## CO2 (space group No. 225)
HISS results
remark: doubtful: it includes the strain energy of another functional's geometry
energy relative to the R-3c structure: 4666 meV/atom

## CSe2 (space group Pa-3)
vdW-DF2 results
energy relative to the R-3c structure: 964.3 meV/atom

## KAgCl3 (space group No. 15)
r2SCAN meta-GGA results
energy relative to the R-3c structure: 37.67 meV/atom

## KBe2BO3F2 (space group R32), started as C2
DFT (PBEsol) results
energy relative to the R-3c structure: 0.00 meV/atom